Simulation summary

compound	space group	system	method	remark	result
cubic scandia	-	H interstitial paired with a Sc vacancy defect, charge 0, C1 symmetry, local vibrational mode: the highest of 4, mainly a stretch of O-H	PBEsol at r²SCAN's lattice	rough, as the stretch pulls hard on its neighbours	harm. freq. 3223 cm⁻¹
Ti2AlN	P63/mmc	Rh migration by the vacancy mechanism, on Al's site, paired with a vacancy of Al	optB86b-vdW on r²SCAN geometries	the same calculation in r2SCAN missed its lab check; diffusion in real samples may be far faster	activation energy of diffusion with equilibrium vacancies, referenced to bulk Al 3.97 eV
wurtzite aluminum nitride	-	Hf substituting for Al, charge 0, spin 1/2, about Cs symmetry, nucleus: Al with 4 N at 1.87 to 1.90 Å, 5.33 Å from the atom with the most spin, mean of 2 alike	PBEsol on HSE06 geometries	-	²⁷Al quadrupolar coupling constant 2.07 MHz; site spin magnetisation (Voronoi-cell integration) 0.009 electrons
fluorinated bixbyite In2O3(111), with 3.4 F per nm²	-	ligand transfer F* + BCl3 → Cl* + BFCl2, which hands Cl to a top In atom (originally bonded to 3 O and 3 F), 1.78 nm² cell	ωB97M-V//r²SCAN+rVV10	not checked against measurements	ΔE_min of the bound states found relative to the separated reactants -3.11 eV; ΔE from the most strongly bound state found to the isolated products 2.07 eV
the product complex of the gas-phase abstraction Si(CH3)3(N(CH3)2) + F → Si(CH3)3(N(CH2)(CH3)) + HF	-	doublet	ωB97X-D3(BJ)	-	entropy with respect to the infinitely separated reactants (298 K, 1 bar) -111.2 J/(mol K); q_Hirshfeld (first reactant fragment) 0.27 e; net spin population on the first reactant fragment 0.95
aqueous reaction of H₃PO₄ with Si(NH₂)₃–NH₂ (a molecular model of silicon nitride) to cleave the Si–N linkage	-	1 additional explicit water molecule(s), etchant 1 mol/L, associative pathway	PBE0-D3(BJ)/SMD//B3LYP-D4	this method missed its lab check	Gibbs free energy of association of the separated reactants into the reactant complex at 25 °C -38.9 kJ/mol; free energy of TS1 (Si–O formation with H transfer) relative to the isolated reactants at 25 °C -13.4 kJ/mol; free energy of the adduct intermediate relative to the isolated reactants at 25 °C -97.8 kJ/mol; G(TS2) − G(separated reactants) for the Si–N bond-breaking step at 25 °C -54.3 kJ/mol; relative free energy of the product complex (PC) at 25 °C, with the sum of the isolated reactants set to zero -134.7 kJ/mol
Al₇BN₈	Cm, no. 8	Pb substituting for Al, chemically ordered alloy, 4b position with a first shell of 4 N at a mean radius of 1.90 Å, growth most favourable to this defect, μ − μ_element = 0 eV for Pb and -2.23 eV for Al	r²SCAN with HSE06 band edges	the host itself is unstable; the chemical potentials are unsure; an unsure finite-size correction; not checked against measurements	ΔEf(q = -4) with the Fermi energy at the VBM 24.25 eV
dimerized Si₀.₅Ge₀.₅(100)-(2×1) with all dimer atoms singly capped by hydrogen	-	etch step (*Si)Si(OH)3 + H2O(g) → *SiH + Si(OH)4(g) (H2O breaking the last Si-Si back bond; once the site has reacted with 2 H2O), 1.22 nm² cell, at the silicon atom that initially has bonds of 1.63, 1.64 and 1.64 Å to oxygen and 2.35 Å to silicon and loses the 2.35 Å bond	rev-vdW-DF2//r²SCAN+rVV10	not checked against measurements; one random arrangement of the alloy	pre-reaction adsorption energy (negative = favorable) -0.42 eV
rock salt magnesia	-	Mg vacancy defect paired with Ga substituting for Mg, charge +2, spin 3/2, about C2v symmetry, nucleus: O with 6 Mg at 2.07 to 2.16 Å, 2.93 Å from the atom with the most spin, mean of 4 alike	hybrid DFT (HSE06)	-	¹⁷O isotropic hyperfine coupling constant -0.82 MHz; electron–nuclear dipolar coupling constant T for ¹⁷O (A∥ = A_iso + 2T) -1.94 MHz; eQV_zz/h at the ¹⁷O nucleus -0.78 MHz; electric field gradient asymmetry parameter 0.45; site spin magnetisation (Voronoi-cell integration) 0.032 electrons; s-orbital spin population in the atom's PAW sphere 0.001 electrons
trinickel silicide	Pm-3m, no. 221	L1_2 structure, uniaxial tension along [111], all other stress components relaxed	DFT (r2SCAN)	past the first instability in r2SCAN	tensile Cauchy stress σ at a strain of 25% 33.8 GPa; tensile Cauchy stress σ at a strain of 27.5% 33.1 GPa
densified a-SiO₂ with one extra In atom	-	q = +1, cell-to-cell mean	DD-PBE0 on r²SCAN geometries	not checked against measurements; the glass is a bond-switching model	diffusion barrier for 10 Å of travel starting at the global-minimum site 2.46 eV
Al substituting for Ru at the RuAl(110)/N-terminated TiN(111) coincidence interface	-	most strongly compressed Ru site, area per antisite 1.64 nm², surface cells matched 13:21, θ = 11.3°, ε(TiN) = 1.7% and -1.2%	DFT (r2SCAN)	not checked against measurements; an idealized interface, with no sites tried inside the TiN	energy of the segregated solute minus that of the solute on a substitutional site in bulk RuAl -0.54 eV
adsorbed rhenium cluster of 5 atoms on clean GaN(10-10)	-	lowest total energy among the structures sampled, no cluster-surface reaction	rev-vdW-DF2	the same calculation in r2SCAN+rVV10 missed its lab check; a larger cell may hold a lower, longer shape	energy per metal atom referenced to the bulk phase of the metal 2.62 eV; Eb/n relative to isolated gas-phase atoms (positive = bound) 5.46 eV
(101) surface of α-cristobalite SiO₂ with 4.9 Q³ silanols/nm²	-	band of the Si-O stretch of OH bonded to Si (mixed with the motion of the slab's own bonds; bend of CH bonded to two C and Ir; one mode per cell) at the reacting site after the step O-H* + Ir(MeCp)(chd) → O-Ir(chd)* + MeCpH (chd = 1,3-cyclohexadiene), supercell cross-section 1.6 nm²	r²SCAN+rVV10	not checked against measurements; the product may have lower forms	infrared intensity per cell for polarization perpendicular to the surface 2.5 km/mol
Ta₂AlC	P6₃/mmc, no. 194	Nb substituting for Al	RPBE on r²SCAN geometries	not checked against measurements	solution energy of Nb relative to bulk Nb and bulk Al 0.82 eV
non-crystalline Ga-Zn oxide of metal composition Ga:Zn = 1:1	-	O atom (neighbours Ga at 1.88 Å (which has 4 O), Zn at 1.97 Å (4 O), Ga at 2.00 Å (6 O)), defect-free quenched configuration #7, spectral broadening 1 eV, measured ZnO peak used as the energy calibration standard	LAK with a full core hole on r²SCAN geometries	not checked against measurements; a learned potential made the glass	cross section at the 1st of 4 maxima in the O K-edge NEXAFS spectrum 1.30 Mb; O K-edge XAS peak cross-section (peak 2 of 4) 0.65 Mb; σ_abs at the 3rd of 4 O K-edge peaks 0.42 Mb; O K-edge NEXAFS peak height (absolute cross section, 4th of 4 peaks) 0.38 Mb
Hf₀.₇₅Zr₀.₂₅O₂ (polar orthorhombic Pca2₁) doped with Y on 12.5% of the cation sublattice and charge-balanced by vacancies on 3.12% of O sites	-	no applied stress, one SQS realization with cell contents Hf₂₁Zr₇Y₄O₆₂	r²SCAN+rVV10	-	effective CN of Y 6.8; average bond distance of Y to its bonded neighbors 2.286 angstrom; effective CN of Hf 6.5; average bond distance of Hf to its bonded neighbors 2.124 angstrom; effective CN of Zr 6.5; average bond distance of Zr to its bonded neighbors 2.142 angstrom
gas-phase ligand-exchange reaction W(CH₃)₃Cl₃ + Al(CH₃)₃ → W(CH₃)₄Cl₂ + Al(CH₃)₂Cl	-	-	transition-state theory with Eckart tunneling on r²SCAN-D4//ωB97X-D3(BJ)	not checked against measurements; overstated, as the saddle lies below the reactants	decadic logarithm of the reaction rate constant in cm³ per molecule per second at 100 °C in the high-pressure limit -12.3; decadic logarithm of the reaction rate constant in cm³ per molecule per second at 200 °C in the high-pressure limit -13.1; decadic logarithm of the reaction rate constant in cm³ per molecule per second at 300 °C in the high-pressure limit -13.6; decadic logarithm of the reaction rate constant in cm³ per molecule per second at 400 °C in the high-pressure limit -13.9
polar orthorhombic (Pca21) Hf0.5Zr0.5O2 with Ba on 6.25% of the cation sites and Nb on 12.5% of the cation sites	-	stress-free, one quasi-random Hf13Zr13Nb4Ba2O64 cell	r²SCAN+rVV10	-	effective CN of Nb 6.3; average bond distance of Nb to its bonded neighbors 2.040 angstrom; effective CN of Hf 6.6; average bond distance of Hf to its bonded neighbors 2.132 angstrom; effective CN of Zr 6.6; average bond distance of Zr to its bonded neighbors 2.145 angstrom
diamond (carbon)	-	substitutional Hg impurity, charge -1, spin 1/2, about C3v symmetry, nucleus: C with 4 C at 1.52 to 1.55 Å, 5.39 Å from the atom with the most spin, mean of 3 alike	r²SCAN on HSE06 geometries	-	site spin magnetisation (Voronoi-cell integration) 0.012 electrons
wurtzite ZnO	P63mc	Ag on Zn's site next to Si on Zn's site, charge +1, C1 symmetry, local vibrational mode: the 3rd highest of 5	DFT (r2SCAN)	-	fractional contribution of the defect's silicon atom to the kinetic energy of the mode 0.44; kinetic energy distribution (KED) fraction for the more strongly contributing of 2 O atoms located 1.67 Å from the defect Si 0.31; fractional contribution to the kinetic energy of the mode from one oxygen atom located 1.66 Å from the defect silicon 0.13; fraction of the mode's kinetic energy on an O atom 1.67 Å from the defect's Si (smaller fraction of 2 such atoms) 0.09; angle of the mode eigenvector to the crystallographic c axis at the defect's silicon atom 24 degrees
gas-phase abstraction reaction of Al(C₂H₅)₃ with CF₃ to give Al(CH₃CH)(C₂H₅)₂ and CHF₃	-	-	transition-state theory with Eckart tunneling on r²SCAN-D4//ωB97X-D3(BJ)	-	decadic logarithm of the reaction rate constant in cm³ per molecule per second at 100 °C in the high-pressure limit -14.5; decadic logarithm of the reaction rate constant in cm³ per molecule per second at 200 °C in the high-pressure limit -14.4; decadic logarithm of the reaction rate constant in cm³ per molecule per second at 300 °C in the high-pressure limit -14.4; decadic logarithm of the reaction rate constant in cm³ per molecule per second at 400 °C in the high-pressure limit -14.3
dissociation of Mo(NH₂)(CO)₄* into Mo(CO)₄* and NH₂* on Mo/N-terminated β-Mo₂N(001)	-	-	optB88-vdW//rev-vdW-DF2	the same calculation in rev-vdW-DF2 missed its lab check; a ligand is bound by another atom than usual	activation barrier relative to the adsorbed reactant 0.83 eV
amorphous In-Ga oxide (In:Ga = 1:5)	-	O atom (of a hydroxyl; neighbours Ga at 1.87 Å (which has 4 O), Ga at 1.99 Å (5 O); H at 0.969 Å; 0.97 Å from the defect) at interstitial H (charge +1; as a hydroxyl; nearest metals Ga at 2.4 Å, Ga at 2.5 Å, Ga at 2.6 Å, Ga at 3.0 Å and Ga at 3.4 Å)	r²SCAN with half a core hole	such values missed their lab check; a learned potential made the glass	O K-edge absorption onset shift relative to the same atom without the defect 1.64 eV; O K-edge absorption centroid shift relative to the same atom without the defect 0.94 eV